Simulation summary

At the DFT-PBEsol level, Ca$_{2}$Mg$_{4}$Zn [No. 166] shows a lowest optical phonon at the zone centre (negative if imaginary) of 61.23 cm⁻¹.

At the hybrid DFT (HSE06) level, Ti$_{4}$Rh$_{4}$AsP$_{3}$ [No. 215] shows a volume of 15.7 Å³ per atom.

According to DFT-PBEsol, Sr$_{3}$Zn$_{6}$Al$_{3}$SiGe$_{2}$ [No. 5] has a formation energy of -0.36 eV per atom.

At the HSEsol level, neutral hydrogen in an interstitial position in HfZrTi$_{2}$N$_{4}$ [No. 166] (32-atom supercell) shows a density of states within about 0.4 eV of the Fermi level of 0.309 states/eV per atom.

According to DFT-PBEsol, Cs$_{2}$AgAs [No. 63] has a bulk modulus of 18 GPa.

At the r2SCAN+rVV10 level, substitutional tungsten on the vanadium site in CaV$_{2}$O$_{6}$ [No. 15] (1 in every 8 substituted) shows a net spin moment of the cell of 1 μB and a largest spin moment on one atom of 0.684 μB.

At the DFT (r2SCAN) level, V substituting for Ag in AgInSe2 [R-3m] (1 in 7) shows a lattice constant a of 3.970 Å, a lattice constant c of 19.70 Å, a mean distance from the doped site to its 6 nearest neighbours of 2.725 Å and a change in volume per atom of -0.684 %.

At the DFT (r2SCAN) level, Hf$_{2}$ZnAl$_{3}$ [No. 166] shows a density of states within about 0.4 eV of the Fermi level of 0.403 states/eV per atom.

According to MACE-MPA-0 (machine-learned potential), MgYPt$_{2}$Si$_{2}$ [No. 164] has a bulk modulus of 108 GPa.

At the hybrid DFT (HSE06) level, substitutional tellurium on the arsenic site in Cd$_{2}$Ge$_{2}$P$_{3}$As [No. 5] (1 in every 4 substituted) shows a calculated widest gap near the Fermi level of 1.152 eV and a calculated gap between filled and empty levels of 0.000 eV.

At the AM05 level, substitutional silver on the nickel site in K$_{3}$NiO$_{2}$ [No. 92] (1 in every 4 substituted) shows a calculated gap between filled and empty levels of 0.000 eV.

According to hybrid DFT (HSE06), substitutional mercury on the cadmium site (site 5 of 6) in Cd$_{6}$SSe$_{2}$Te$_{3}$ [No. 8] (1 in every 18 substituted) has a calculated widest gap near the Fermi level of 1.046 eV and a calculated gap between filled and empty levels of 1.046 eV.

According to DFT (r2SCAN), a neutral Nb vacancy (3-fold site) in TaNbC2 [P31m] (36-atom cell) has a density of states within about 0.4 eV of the Fermi level of 0.350 states/eV per atom.

According to DFT-PBEsol, the (100) surface of Cs2MoOBr5 [I4mm] (11.2 Å film) has a surface energy of 0.09 J/m².

At the DFT (LDA) level, substitutional molybdenum on the titanium site in lithium niobate-type MgTiO$_{3}$ (1 in every 8 substituted) shows a net spin moment of the cell of 2 μB and a largest spin moment on one atom of 0.863 μB.

According to DFT-PBEsol, P substituting for O (next to 3 Nb) in R-Nb2O5 [C2/m] (1 in 30) has a substitution energy of 6.61 eV.

At the vdW-DF3-opt2 level, Pd$_{2}$P (1 1 1) [No. 225] (9.8 Å slab) (remark: doubtful: it includes the strain energy of another functional's geometry) shows a surface energy of 0.98 J/m².

According to hybrid DFT (HSE06), CsNa$_{2}$Bi [No. 59] has a formation energy of -0.45 eV per atom.

At the hybrid DFT (HSE06) level, substitutional iridium on the platinum site in Ti$_{2}$Pt$_{2}$InBi [No. 43] (1 in every 8 substituted) shows a calculated widest gap near the Fermi level of 1.023 eV and a calculated gap between filled and empty levels of 0.000 eV.

According to OFR2, Ta$_{5}$Si [No. 65] has a density of states within about 0.4 eV of the Fermi level of 0.794 states/eV per atom.

At the PET-MAD-S 1.6 (machine-learned potential) level, substitutional thallium on the tin site in La$_{5}$Sn$_{2}$O$_{12}$ [No. 12] (1 in every 4 substituted) shows a substitution energy of 5.48 eV.

According to DFT (r2SCAN), Pb$_{7}$S$_{5}$SeTe [No. 8] has a lattice constant a of 7.450 Å, a lattice constant b of 4.301 Å and a lattice constant c of 24.69 Å.

At the v2-sregTM level, Zr$_{2}$Zn$_{3}$ [No. 43] shows a calculated band gap of 0.00 eV.

According to SevenNet-l3i5 (machine-learned potential), a neutral vacant antimony site (4-fold site) in HfZr$_{2}$Pt$_{4}$Sb$_{4}$ [No. 121] (supercell size: 33 atoms, reference: pure elements) has a formation energy of 2.25 eV.

At the hybrid DFT (HSE06) level, a neutral vacant niobium site (next to 4 C and 2 N) in Ti$_{2}$Nb$_{2}$CN$_{3}$ [No. 99] (32-atom supercell) shows a density of states within about 0.4 eV of the Fermi level of 0.344 states/eV per atom.

At the rVV10 level, AgAuSn (1 1 0) [No. 216] (6.8 Å slab) (remark: doubtful: it includes the strain energy of another functional's geometry) shows a surface energy of 0.81 J/m².

At the r2SCAN+rVV10 level, a neutral vacant aluminum site (14-fold site) in ScFe$_{4}$Al$_{8}$ [No. 139] (supercell size: 26 atoms, reference: pure elements) (remark: doubtful: it includes the strain energy of another functional's geometry) shows a formation energy of 2.49 eV.

At the DFT (r2SCAN) level, substitutional platinum on the iridium site (site 1 of 3) in Sr$_{2}$MgIr$_{4}$Sb$_{3}$ [No. 21] (1 in every 12 substituted) shows a substitution energy of -0.35 eV.

According to optPBE-vdW, IrRu$_{8}$ [No. 139] has a density of states within about 0.4 eV of the Fermi level of 1.028 states/eV per atom.

According to DFT (r2SCAN), Sb substituting for Ta (next to 13 Ta and 1 Te) in a sheet of Ta5Te2 (1 in 20) (remark: doubtful) has a work function of 4.08 eV.

According to hybrid DFT (HSE06), Hf$_{4}$AlC$_{3}$ [No. 194] has a formation energy of -0.95 eV per atom.

At the DFT (LDA) level, CrFe$_{2}$Ni$_{5}$ [No. 139] (remark: doubtful) shows a density of states within about 0.4 eV of the Fermi level of 1.169 states/eV per atom, a spin polarisation near the Fermi level of -46.80 % and a largest spin moment on one atom of 2.354 μB.